Simulation summary

Q: What does HSE06-D3(BJ)//r²SCAN+rVV10 give for the reaction Si-H* + V(NMe2)4 → Si-V(NMe2)3* + HNMe2 (ligand exchange on a hydrogen-ended surface) on H-covered Si(100)-(2×1) at 1 ML (one H per dimer atom) (1.18 nm² cell) (remark: not checked against measurements)?
A: The adsorption energy before reaction (negative if bound) is -0.80 eV, the reaction energy (from the separated reactants to the separated products) is -0.46 eV, the reaction energy (from the separated reactants to the adsorbed products, before desorption) is -0.34 eV and the desorption energy of the gaseous product is -0.12 eV.

Task: estimate the RPBE//r²SCAN+rVV10 result for the reaction SiH3CH3(g) + H* → SiH2CH3* + H2(g) (exchange with a surface group; the two bonds swap partners) at a surface Ge atom on H-passivated Ge(110) (1.36 nm² cell) (remark: not checked against measurements).
Answer: adsorption energy before reaction (negative if bound) 0.11 eV, reaction energy (from the separated reactants to the separated products) 0.10 eV, reaction energy (from the separated reactants to the adsorbed products, before desorption) 0.11 eV and desorption energy of the gaseous product -0.01 eV

Task: estimate the rev-vdW-DF2//r²SCAN+rVV10 result for the reaction O-Al(iBu)2* + NH3 → O-Al(iBu)(NH2)* + isobutane (co-reactant's ligand exchange; following O-H* + Al(iBu)3 → O-Al(iBu)2* + isobutane; the grafted Al is bonded to one O and one OH of the surface) on α-cristobalite SiO2(101) with 4.9 single silanols per nm² (1.63 nm² cell) (remark: not checked against measurements; includes a rearrangement of the surface).
Answer: adsorption energy before reaction (negative if bound) -1.08 eV